DFT results

InFeNAs (No. 156) was studied in LDA, where its electronic DOS in a window of about ±0.2 eV centered on the Fermi energy equals 0.477 states/eV per atom.
Within PBE, AgCuAl4 (P4/mmm) is found to have an electronic DOS in a window of about ±0.2 eV centered on the Fermi energy of 0.306 states/eV per atom.
orthorhombic ruthenium diboride was studied in r2SCAN, where its electronic DOS in a window of about ±0.2 eV centered on the Fermi energy equals 0.190 states/eV per atom and its melting point equals 1875 K. Measurements on it find a melting point of 1600 °C, or 1873 K (incongruent).
TaTi₃Si₂Ge₂ (No. 47) was studied in LDA, where its electronic DOS in a window of about ±0.2 eV centered on the Fermi energy equals 0.625 states/eV per atom.